crystal & symmetry & case & method & specific surface energy [J/m^2] \\
\hline
ordered In0.5Ga0.5F2 & P21/c, No. 14 & (111) surface & r²SCAN & 0.36 \\
Tl2Sc6Sb3Se6 & P-31m, No. 162 & (0001) surface & r²SCAN & 0.13 \\
ordered Ba0.25Sr0.75Ag & Pm, No. 6 & (012) surface & r²SCAN & 0.51 \\
LaScGe & I4/mmm & (001) surface & GGA-PBEsol & 0.66 \\
Ba5Ge2N6 & C2/m & (11-1) surface & r2SCAN+rVV10 & 0.54 \\
Mg3Ti2C & P63/mmc, No. 194 & (0001) surface & r²SCAN & 0.88 \\
Y2ThNi2 & Immm, No. 71 & (112) surface, NSP calculation & r²SCAN & 1.21 \\
WReB4 & Pmma & (011) surface & r²SCAN & 3.38 \\